DFT results

Compound  Space group  System  Theory  Remark  Result
monoclinic IrSnS4  C2/m  -  r²SCAN+D3(BJ)  -  electronic DOS in a window of about ±0.2 eV centered on the Fermi energy 0.729 states/eV per atom
orthorhombic Ti2Ga  Cmcm  -  r²SCAN+SOC  -  electronic DOS in a window of about ±0.2 eV centered on the Fermi energy 0.859 states/eV per atom
cobalt digermanide  -  (100) surface slab, ≈7 Å thick, Co → Ni substitution at the outermost Co sites  DFT-r2SCAN  -  electronic DOS in a window of about ±0.2 eV centered on the Fermi energy 0.543 states/eV per atom
hexagonal La3Rh2In3  P-62m  (10-10) face, slab thickness = 13.2 Å  DFT-r2SCAN  -  electronic DOS in a window of about ±0.2 eV centered on the Fermi energy 0.611 states/eV per atom
RhPd  -  (11-20) surface slab, thickness ≈ 10 Å  AM05  -  electronic DOS in a window of about ±0.2 eV centered on the Fermi energy 1.807 states/eV per atom
orthorhombic UPt  Cmcm  (001) face, slab thickness = 4.0 Å  DFT-r2SCAN  -  electronic DOS in a window of about ±0.2 eV centered on the Fermi energy 1.426 states/eV per atom; electron spin polarization in an energy window around EF 50.80 %; maximum atom-resolved spin moment 2.713 μB
L21 TaNi2Al  -  (110) face, slab thickness = 10.5 Å  DFT-HSE06  -  electronic DOS in a window of about ±0.2 eV centered on the Fermi energy 0.349 states/eV per atom
monoclinic HfTiVSe6  Cm  two-dimensional crystal, 2 monolayers  rVV10  -  electronic DOS in a window of about ±0.2 eV centered on the Fermi energy 0.492 states/eV per atom; electron spin polarization in an energy window around EF 77.04 %; maximum atom-resolved spin moment 1.195 μB
tetragonal ScRu4Sn3  I4/mmm  (100) face, slab thickness = 9.0 Å  DFT-PBEsol  doubtful  electronic DOS in a window of about ±0.2 eV centered on the Fermi energy 0.792 states/eV per atom
SrCa2Pd2  P4/mbm  (100) surface, 15.8 Å film  DFT-r2SCAN  -  electronic DOS in a window of about ±0.2 eV centered on the Fermi energy 0.324 states/eV per atom
tetragonal HfAuAg  P4/nmm  -  rev-vdW-DF2  -  electronic DOS in a window of about ±0.2 eV centered on the Fermi energy 0.459 states/eV per atom
rhombohedral TiW6  R-3  (11-20) face, slab thickness = 17.6 Å  optB88-vdW  -  electronic DOS in a window of about ±0.2 eV centered on the Fermi energy 0.661 states/eV per atom
CaLa  -  (110) surface slab, ~10 Å thick ({100} of the parent cubic lattice), outermost Ca replaced by Ba  DFT-r2SCAN  -  electronic DOS in a window of about ±0.2 eV centered on the Fermi energy 1.495 states/eV per atom
TiMo11  Cmmm  (010) surface, 13.2 Å film  DFT-r2SCAN  -  electronic DOS in a window of about ±0.2 eV centered on the Fermi energy 0.642 states/eV per atom
SrZnGa2  Cmcm  -  r²SCAN+D3(BJ)  -  electronic DOS in a window of about ±0.2 eV centered on the Fermi energy 0.315 states/eV per atom
tetragonal Zr2AuAg  I4/mmm  (100) face, slab thickness = 8.5 Å  DFT-r2SCAN  doubtful  electronic DOS in a window of about ±0.2 eV centered on the Fermi energy 1.227 states/eV per atom
hexagonal Co3Zn  P-6m2  (11-20) face, slab thickness = 6.3 Å  r²SCAN+rVV10  -  electronic DOS in a window of about ±0.2 eV centered on the Fermi energy 0.658 states/eV per atom; electron spin polarization in an energy window around EF -45.19 %; maximum atom-resolved spin moment 2.114 μB
LaPdSn  Pnma  (001) surface, 11.9 Å film  DFT-PBEsol  -  electronic DOS in a window of about ±0.2 eV centered on the Fermi energy 0.628 states/eV per atom
tetragonal Pd2Au2Al  I4/mmm  (101) face, slab thickness = 8.6 Å  optB88-vdW  -  electronic DOS in a window of about ±0.2 eV centered on the Fermi energy 0.354 states/eV per atom
tetragonal Ti2TaGe2  P4/mbm  (100) face, slab thickness = 10.2 Å  DFT-HSE06  -  electronic DOS in a window of about ±0.2 eV centered on the Fermi energy 0.553 states/eV per atom
tetragonal TaNb2Ge2  P4/mbm  (100) face, slab thickness = 6.8 Å  r²SCAN+SOC  -  electronic DOS in a window of about ±0.2 eV centered on the Fermi energy 0.840 states/eV per atom
hexagonal Pd3Cu  P63/mmc  (0001) face, slab thickness = 4.4 Å  BEEF-vdW  doubtful  electronic DOS in a window of about ±0.2 eV centered on the Fermi energy 1.438 states/eV per atom
trigonal Nb3MoAl2C2  P3m1  (11-20) face, slab thickness = 6.1 Å  r²SCAN+SOC  -  electronic DOS in a window of about ±0.2 eV centered on the Fermi energy 0.612 states/eV per atom
BaCa2Mg  P4mm  (110) surface, 5.8 Å film  optPBE-vdW  doubtful  electronic DOS in a window of about ±0.2 eV centered on the Fermi energy 1.243 states/eV per atom